Simulation summary

Within HSE06 hybrid DFT, Pt<sub>Si</sub> in zinc-blende carborundum (total magnetic moment 2 μB for q = 0 and 3 μB for q = -1) (remark: the spin is unsure; such barriers missed their lab check, and real ones can be far lower) is found to have an E<sub>b</sub>,n (classical, CC diagram, q = 0 before capture) of 0.03 eV, an activation barrier for capture of an electron at charge 0, Marcus model of 0.03 eV and a Marcus barrier height for hole trapping at the defect with charge -1 of 1.77 eV. The Ca<sub>Hf</sub>–F<sub>i</sub> pair in monoclinic hafnium dioxide (total magnetization (μB): 1 for q = -2, 0 for q = -3, metastable minimum for q = -2) was studied in DD-r2SCAN (remark: one charge is never the lowest (negative U); such barriers missed their lab check, and real ones can be far lower), where its E<sub>b</sub>,n (classical, CC diagram, q = -2 before capture) equals 0.83 eV and its activation barrier for capture of an electron at charge -2, Marcus model equals 1.03 eV. Within r2SCAN meta-GGA, the S<sub>O</sub>–Va<sub>O</sub> pair in β-gallia (C2/m, no. 12) (on O bonded to 3 Ga at 1.91 Å on average and O bonded to 3 Ga at 1.87 Å on average, magnetization 1 μB per cell at charge +1 and 0 μB per cell at charge 0, not the lowest-energy form at charge +1) (remark: one charge is never the lowest (negative U); such barriers missed their lab check, and real ones can be far lower) is found to have an E<sub>b</sub>,n (classical, CC diagram, q = +1 before capture) of 0.12 eV and an activation barrier for capture of an electron at charge +1, Marcus model of 0.18 eV.